RPBE//r²SCAN+rVV10 run on α-cristobalite SiO2(101) surface with 4.9 single silanols/nm², etch step (*O)3SiF + HF(g) + H2O(g) → (*O)2SiF2 + *OH + H2O(g) (HF breaking the Si-O back bond, with H2O as the proton's relay; biaxially strained by -4%), simulation box with 1.50 nm² in-plane area (remark: r2SCAN+rVV10 missed its lab check on barriers; a better way to the gas may need less) finished: overall activation energy (maximum energy rise from any state to any later state, desorption included) = 1.82 eV
rev-vdW-DF2//r²SCAN+rVV10 run on amorphous HfO2 with 6.7 F per nm², ligand transfer F* + AlCl(CH3)2 → CH3* + AlFCl(CH3), which hands CH3 to a top Hf atom (originally bonded to 5 F and 1 O), 1.19 nm² cell (remark: r2SCAN+rVV10 missed its lab check on barriers; a more strongly bound state lies off this path; one patch of a glass that a learned potential made; the barrier may be largely the molecule's release from another site; the surface is metastable, as it has a lower form) finished: overall energy barrier, desorption included (largest energy rise from any state to any later state) = 1.97 eV
ωB97M-V//r²SCAN+rVV10 run on LaCl3(10-10) surface, ligand transfer Cl* + Sn(acac)2 → acac* + SnCl(acac), which hands acac to a top La atom (originally bonded to 8 Cl), periodic surface cell, 1.96 nm² in area (remark: r2SCAN+rVV10 missed its lab check on barriers; a more strongly bound state lies off this path) finished: overall energy barrier, desorption included (largest energy rise from any state to any later state) = 0.87 eV
rev-vdW-DF2//r²SCAN+rVV10 run on clean α-Al2O3(1-102) surface, etch step *Al + *OH + HF(g) → *Al-F + H2O(g) (HF turning OH into H2O; once the site has reacted with 1 HF), simulation box with 1.22 nm² in-plane area (remark: not checked against measurements; a better way to the gas may need less; a lower path may exist) finished: overall activation energy (maximum energy rise from any state to any later state, desorption included) = 2.97 eV
rev-vdW-DF2 run on outward hydrogen transport at the (10-10)-oriented ruthenium surface, H coverage 14.4 atoms/nm² (10 per cell), most weakly bound atom moving from its most stable subsurface site (depth ≤ 2.15 Å) to its most stable surface site, the rest staying adsorbed (remark: not checked against measurements; the saddle leads to a state with another adatom moved) finished: overall barrier height excluding zero-point energy = 0.37 eV, ΔZPE‡ = 0.05 eV, frequency prefactor evaluated at 300 °C = 8.8e+12 s⁻¹
rev-vdW-DF2 run on inward diffusion of C at the ferromagnetic Ni(111) surface, 2.1 × 10¹⁴ C atoms/cm², from the preferred adsorption site to the preferred site up to 2.15 Å below the surface (remark: this method missed its lab check) finished: overall barrier height excluding zero-point energy = 0.73 eV, ΔZPE‡ = 0 eV, frequency prefactor evaluated at 300 °C = 6.7e+12 s⁻¹
ωB97M-V//r²SCAN+rVV10 run on HfF4 (amorphous), ligand transfer F* + Ga(CH3)3 → CH3* + GaF(CH3)2, which hands CH3 to a top Hf atom (originally bonded to 6 F), periodic surface cell, 1.39 nm² in area (remark: r2SCAN+rVV10 missed its lab check on barriers; a higher saddle may lie on the way; a more strongly bound state lies off this path; one site of one small amorphous model) finished: overall energy barrier, desorption included (largest energy rise from any state to any later state) = 1.91 eV
RPBE//r²SCAN+rVV10 run on bare RuO2(110), etch step *Ru + *OH + HF(g) → *Ru-F + H2O(g) (HF turning OH into H2O; once the site has reacted with 1 HF), 1.18 nm² cell (remark: not checked against measurements; a better way to the gas may need less; its electronic state is in doubt; no saddle was found; r2SCAN+rVV10's magnetism here may be an artefact; the barrier from the intact adsorbed state is unknown) finished: overall energy barrier, desorption included (largest energy rise from any state to any later state) = 1.42 eV
r²SCAN+rVV10 run on fluorinated monoclinic ZrO2(-111), with 18.0 F per nm², ligand transfer F* + SiHCl(CH3)2 → H* + SiFCl(CH3)2, which hands H to a top Zr atom (originally bonded to 5 F and 3 O), 1.33 nm² cell (remark: this method missed its lab check on barriers; the product has a lower form; the starting site has a lower form; the surface is metastable, as it has a lower form) finished: overall energy barrier, desorption included (largest energy rise from any state to any later state) = 1.42 eV
ωB97M-V//r²SCAN+rVV10 run on AlF3 (amorphous), ligand transfer F* + Sn(acac)2 → acac* + SnF(acac), which hands acac to a top Al atom (originally bonded to 5 F), periodic surface cell, 1.39 nm² in area (remark: r2SCAN+rVV10 missed its lab check on barriers; a higher saddle may lie on the way; a lower path may exist; a more strongly bound state lies off this path; one site of one small amorphous model; the barrier may be largely the molecule's release from another site; the saddle may be that of another motion) finished: overall energy barrier, desorption included (largest energy rise from any state to any later state) = 2.27 eV
RPBE//r²SCAN+rVV10 run on Ge(111), with one H on each top Ge atom, etch step (*Ge)GeH3 + H(g) → *Ge• + GeH4(g) (H• breaking the last Ge-Ge back bond), 1.25 nm² cell (remark: r2SCAN+rVV10 missed its lab check on barriers; no saddle was found; semilocal DFT tends to lower or remove radicals' barriers) finished: overall energy barrier, desorption included (largest energy rise from any state to any later state) = 0.00 eV
RPBE on rescaled rev-vdW-DF2 geometries run on migration of the O atom deeper into PtSi at its Si-terminated (011) surface, b < a < c, O coverage 1.3 nm⁻², from the lowest-energy adsorption site to the lowest-energy site at depth ≤ 2.37 Å (remark: not checked against measurements; metastable, as a structure with a displaced host atom lies lower; the saddle leads to a state with a displaced host atom) finished: overall barrier height excluding zero-point energy = 2.77 eV
RPBE//r²SCAN+rVV10 run on otherwise clean GaSb(110) surface, reaction C2H5* → H* + C2H4(g) (β-hydride elimination; the group's β H atom goes to a surface Sb atom that is three or more bonds from its site) at two bonded surface atoms (Ga-C2H5 and bare Sb), slab model with a 1.58 nm² lateral cell (remark: not checked against measurements; the path ends above the lowest product, and the step's own rise may be far lower) finished: overall activation energy, largest rise from any state to a later one, with desorption included = 1.97 eV
rev-vdW-DF2//r²SCAN+rVV10 run on InF3(01-12), ligand transfer F* + SiCl2(CH3)2 → Cl* + SiFCl(CH3)2, which hands Cl to a top In atom (originally bonded to 6 F), 1.17 nm² cell (remark: r2SCAN+rVV10 missed its lab check on barriers; a more strongly bound state lies off this path) finished: overall energy barrier, desorption included (largest energy rise from any state to any later state) = 0.32 eV
r²SCAN+rVV10 on rescaled rev-vdW-DF2 geometries run on outward diffusion of F at the Si/Ti-terminated C54-TiSi2(131) surface, axes a < b < c, the most weakly bound atom of an adsorbed layer of 5.4 F atoms/nm² (4 per cell), with the others left on the surface, from its most stable site 2.15 to 4.3 Å deep to that up to 2.15 Å deep (remark: not checked against measurements; metastable, as a structure with a displaced host atom lies lower; the saddle leads to a state with a displaced host atom) finished: overall barrier height excluding zero-point energy = 1.36 eV
rev-vdW-DF2//r²SCAN+rVV10 run on 4H-SiC(0001), with one H on each top Si atom, etch step (*C)3Si• + CF3I(g) → (*C)3SiI + CF3(g) (the dangling bond taking I from CF3I), 0.98 nm² cell (remark: r2SCAN+rVV10 missed its lab check on barriers; no saddle was found; on the hexagonally stacked one of this polytype's two terraces; semilocal DFT tends to lower or remove radicals' barriers) finished: overall activation energy (maximum energy rise from any state to any later state, desorption included) = 0.10 eV